{"compound": "Zn2BC2", "space_group": "I4/mmm", "method": "DFT-PBEsol", "density [g/cm3]": 5.293, "average nearest-neighbor distance [angstrom]": 1.716, "lattice parameter along the a axis [angstrom]": 3.111, "c [angstrom]": 10.74, "mean Zn-site bond distance (CN = 5) [angstrom]": 2.211}